Calculated properties

rhombohedral KCrSeTe in R3m, rhombohedral, (112̄0)-oriented surface, 7.9 Å film by r2SCAN+rVV10 => calculated band gap 0.3 eV
Sb6S4Se2Te3 in Cm, sheet, 2 layers by r2SCAN+rVV10 => hole mass (harmonic mean over directions) 0.510 m_e
TiPd4Al3 in R-3m, (11-20) surface, 10.9 Å film by PBEsol => work function 4.6 eV
orthorhombic Ti₂Pt₃ in Cmcm, orthorhombic by MEAM (force field) (remark: without LO-TO splitting) => highest zone-center phonon 303 cm-1
tetragonal V₂CrCo in P4/mmm, tetragonal by PBEsol => volume 12 Å³/atom
cubic Au₃NbTe₄ in P4̄3m, cubic, point defect As_Te, 1 in 16 by PET-OMAD-S (machine-learned potential) => substitution energy 0.4 eV
Al3B2As5 in Cm, neutral As vacancy (next to 1 B), 30-atom cell, from the pure elements by r²SCAN => formation energy 3.6 eV
orthorhombic Y₅SbBi₄ in Immm, orthorhombic, point defect Hᵢ (q = 0), 30-atom cell by LDA => density of states within about 0.4 eV of the Fermi level 0.211 states/eV per atom
GaAl4N2As3 in R3m by HSE06 => calculated band gap 0.0 eV
LiLa2FeO6 in R-3 by PBEsol+DMFT (remark: not the ground state) => largest lasting moment of a d shell in the paramagnet 2.836 μB, largest instantaneous moment of a d shell 3.105 μB
tetragonal FrLiHgSe₂ in I4̄m2, tetragonal by PBEsol => volume 28 Å³/atom
tetragonal Mg₂LaPd₂ in I4/mmm, tetragonal by PBEsol => lattice constant a 4.115 Å, lattice constant c 12.37 Å
Hf2Mo3Si4 in P21/c by PBEsol => density of states within about 0.4 eV of the Fermi level 0.552 states/eV per atom, shear modulus (Hill average) 105.8 GPa, Young's modulus (Hill average) 270.9 GPa, Poisson's ratio (Hill average) 0.280, longitudinal speed of sound in a polycrystal 6.137 km/s, transverse speed of sound in a polycrystal 3.390 km/s
orthorhombic Zn₂GaNO₂ in Cmc2₁, orthorhombic by M06 => calculated band gap 3.2 eV
monoclinic Sr₂AgAuO₄ in C2/m, monoclinic, point defect Oᵢ (q = 0), 24-atom cell by HSE06 => calculated widest gap near the Fermi level 1.165 eV, calculated gap between filled and empty levels 0.755 eV
tetragonal TaW₆ in I4/mmm, tetragonal, (100)-oriented surface, 6.3 Å film by PET-OMAD-S (machine-learned potential) => surface energy 4.1 J/m2
pyrite-type FeTe₂, (001)-oriented surface, 15.4 Å film by HISS => calculated smallest direct gap 1.796 eV
Y6In2C in Fm-3m, N substituting for C, 1 in 4 by r2SCAN+SOC => density of states within about 0.4 eV of the Fermi level 0.710 states/eV per atom
tetragonal Ir₂CoNiAl₄ in P4/mmm, tetragonal by r2SCAN+rVV10 => density of states within about 0.4 eV of the Fermi level 0.295 states/eV per atom, spin polarisation near the Fermi level 20.70 %, largest spin moment on one atom 1.046 μB
RbScO2 in I-42d by LDA (remark: doubtful: it includes the strain energy of another functional's geometry) => formation energy -3.0 eV/atom
CoPdZrSi2 in F222 by TPSS => density of states within about 0.4 eV of the Fermi level 0.626 states/eV per atom
hexagonal Hf₂CoAl₃ in P6₃/mmc, hexagonal, point defect Al_Hf (q = 0), 36-atom cell by HSE06 => density of states within about 0.4 eV of the Fermi level 0.398 states/eV per atom, spin polarisation near the Fermi level 8.97 %, net spin moment of the cell 11.14 μB, largest spin moment on one atom 1.692 μB
MgTaIrZn in F-43m by HISS => calculated band gap 0.4 eV
YTlGeBr6 in P312, (11-20) surface, 7.2 Å film by r²SCAN => electron affinity 3.2 eV